DFT results

## Zr₃Ni₄Ge₂Si₂ in Immm, no. 71
r²SCAN results
plasma frequency: 1.60 eV
root-mean-square Fermi velocity: 2.87 ×10⁵ m/s
ρλ: 74.3 ×10⁻¹⁶ Ω m²
minimum plasma energy ħω_p: 0.94 eV
largest principal plasma frequency: 1.95 eV
ρλ product along the best axis: 55.4 ×10⁻¹⁶ Ω m²

## Au₄InSn₁₂ in Im-3, no. 204
r²SCAN results
plasma frequency: 3.51 eV
root-mean-square Fermi velocity: 5.51 ×10⁵ m/s
ρλ: 23.6 ×10⁻¹⁶ Ω m²

## SrMgPt₄ in F-43m, no. 216
r²SCAN results
plasma frequency: 4.75 eV
root-mean-square Fermi velocity: 3.59 ×10⁵ m/s
ρλ: 9.88 ×10⁻¹⁶ Ω m²

## TaVRu in P4/nmm, no. 129
r²SCAN results
plasma frequency: 4.23 eV
root-mean-square Fermi velocity: 4.28 ×10⁵ m/s
ρλ: 13.5 ×10⁻¹⁶ Ω m²
minimum plasma energy ħω_p: 3.11 eV
largest principal plasma frequency: 4.69 eV
ρλ product along the best axis: 11.1 ×10⁻¹⁶ Ω m²

## MnRh₃Zn₂ in Cmmm, no. 65
r²SCAN results
plasma frequency: 3.24 eV
root-mean-square Fermi velocity: 3.38 ×10⁵ m/s
ρλ: 17.8 ×10⁻¹⁶ Ω m²
minimum plasma energy ħω_p: 2.92 eV
largest principal plasma frequency: 3.74 eV
ρλ product along the best axis: 13.9 ×10⁻¹⁶ Ω m²

## Sc₇Cu₂Te₂ in Imm2, no. 44
r²SCAN results
plasma frequency: 2.19 eV
root-mean-square Fermi velocity: 2.33 ×10⁵ m/s
ρλ: 25.9 ×10⁻¹⁶ Ω m²
minimum plasma energy ħω_p: 1.07 eV
largest principal plasma frequency: 3.46 eV
ρλ product along the best axis: 11.3 ×10⁻¹⁶ Ω m²

## Y2S in P4/nmm
r²SCAN+rVV10 results
plasma frequency: 2.48 eV
root-mean-square Fermi velocity: 4.29 ×10⁵ m/s
ρλ: 35.7 ×10⁻¹⁶ Ω m²
minimum plasma energy ħω_p: 1.07 eV
largest principal plasma frequency: 2.94 eV
ρλ product along the best axis: 25.3 ×10⁻¹⁶ Ω m²

## ScPd₇Si₂ in I4/mmm, no. 139
r²SCAN results
plasma frequency: 4.04 eV
root-mean-square Fermi velocity: 6.04 ×10⁵ m/s
ρλ: 19.6 ×10⁻¹⁶ Ω m²
minimum plasma energy ħω_p: 3.76 eV
largest principal plasma frequency: 4.17 eV
ρλ product along the best axis: 18.6 ×10⁻¹⁶ Ω m²

## Ba₃Sn₅ in Cmcm, no. 63
r²SCAN results
plasma frequency: 2.10 eV
root-mean-square Fermi velocity: 3.52 ×10⁵ m/s
ρλ: 41.1 ×10⁻¹⁶ Ω m²
minimum plasma energy ħω_p: 1.82 eV
largest principal plasma frequency: 2.23 eV
ρλ product along the best axis: 37.2 ×10⁻¹⁶ Ω m²

## Ba₂Zn₄SnGe₃ in P-4m2, no. 115
r²SCAN results
plasma frequency: 4.68 eV
root-mean-square Fermi velocity: 10.2 ×10⁵ m/s
ρλ: 24.8 ×10⁻¹⁶ Ω m²
minimum plasma energy ħω_p: 1.27 eV
largest principal plasma frequency: 5.66 eV
ρλ product along the best axis: 17.3 ×10⁻¹⁶ Ω m²

## TiVC₂ in R-3m, no. 166
r²SCAN results
plasma frequency: 4.84 eV
root-mean-square Fermi velocity: 4.65 ×10⁵ m/s
ρλ: 10.4 ×10⁻¹⁶ Ω m²
minimum plasma energy ħω_p: 4.78 eV
largest principal plasma frequency: 4.95 eV
ρλ product along the best axis: 9.77 ×10⁻¹⁶ Ω m²

## Ti₅Si₃O in P6₃/mcm, no. 193
r²SCAN results
plasma frequency: 2.63 eV
root-mean-square Fermi velocity: 2.65 ×10⁵ m/s
ρλ: 21.5 ×10⁻¹⁶ Ω m²
minimum plasma energy ħω_p: 2.16 eV
largest principal plasma frequency: 3.36 eV
ρλ product along the best axis: 13.0 ×10⁻¹⁶ Ω m²

## Sc4AlGeN2 in P-6m2
r²SCAN results
plasma frequency: 3.92 eV
root-mean-square Fermi velocity: 4.68 ×10⁵ m/s
ρλ: 15.8 ×10⁻¹⁶ Ω m²
minimum plasma energy ħω_p: 1.30 eV
largest principal plasma frequency: 4.72 eV
ρλ product along the best axis: 11.2 ×10⁻¹⁶ Ω m²

## La₂NiPt₃P₄ in P-4m2, no. 115
r²SCAN results
plasma frequency: 3.73 eV
root-mean-square Fermi velocity: 5.65 ×10⁵ m/s
ρλ: 20.8 ×10⁻¹⁶ Ω m²
minimum plasma energy ħω_p: 2.57 eV
largest principal plasma frequency: 4.20 eV
ρλ product along the best axis: 16.2 ×10⁻¹⁶ Ω m²

## Mg₃GaN in Pm-3m, no. 221
r²SCAN results
plasma frequency: 5.02 eV
root-mean-square Fermi velocity: 7.43 ×10⁵ m/s
ρλ: 15.1 ×10⁻¹⁶ Ω m²

## Rh₅Ir₃ in Pmm2, no. 25
r²SCAN results
plasma frequency: 8.35 eV
root-mean-square Fermi velocity: 5.88 ×10⁵ m/s
ρλ: 4.47 ×10⁻¹⁶ Ω m²
minimum plasma energy ħω_p: 7.94 eV
largest principal plasma frequency: 8.77 eV
ρλ product along the best axis: 4.10 ×10⁻¹⁶ Ω m²